Computed values

| formula | system | functional | remark | mean bond length of Ca [Å] | shortest bond of Ca [Å] | effective coordination number of Ca | largest displacement of Ca from its ideal site [Å] | mean bond length of Ti [Å] | shortest bond of Ti [Å] |
|---|---|---|---|---|---|---|---|---|---|
| perovskite CaTiO3 with 1 Mg_Ti and 1 W_Ti substitutions in 8 formula units | lowest-energy configuration found, zero stress, space group P1 | r2SCAN+rVV10 | not checked against measurements | 2.459 | 2.264 | 7.5 | 0.34 | 1.951 | 1.865 |
| perovskite CaTiO3 with 1 C for Ti in 8 formula units | stress-free, space group P1 | r2SCAN+rVV10 | not checked against measurements | 2.454 | 2.263 | 7.6 | 0.48 | 1.930 | 1.719 |